First-principles data

r²SCAN gives the Lu adatom on Al-terminated L12 Al3Lu(110) (ideal cut, lowest-energy termination) (remark: not checked against measurements; its lowest form is Lu on Al's site plus Al adatom; a lower path may exist; uses lower magnetic states in which it wasn't relaxed; this ideal face wouldn't be stable in equilibrium) a Vineyard attempt frequency along [001] of 17 THz and a size of the imaginary frequency along the reaction coordinate at the transition state, migration along [001] of 1.8 THz.

transition-state theory on ωB97M-V//r²SCAN+rVV10 predicts that diethylzinc adsorbed on amorphous Al2O3 with 7.2 OH/nm² (1.11 nm² cell, gas at 10 Pa) (remark: not checked against measurements; one patch of a glass that a learned potential made; the slab has a lower form) has a log10 of the equilibrium fractional coverage by the intact molecule at 250 °C, ignoring reactions of -2.8.

transition-state theory on optB88-vdW//r²SCAN+rVV10 predicts that bis(ethylcyclopentadienyl)ruthenium adsorbed on a full inhibitor layer of 1-hexyne (bound by BuCCH → C6H9* + ½ H2; 5.6 per nm²) on bare (100) face of TiN (1.78 nm² cell, gas at 10 Pa) (remark: not checked against measurements; with estimated vibrations) has a log10 of the equilibrium fractional coverage by the intact molecule at 250 °C, ignoring reactions of -8.3.

PBEsol at r²SCAN's lattice gives Ge on Zr's site next to N on O's site in monoclinic ZrO2 (P21/c) (charge -1, at a 4-fold site of O, C1 symmetry) a length of the defect's N-Ge bond of 1.875 Å.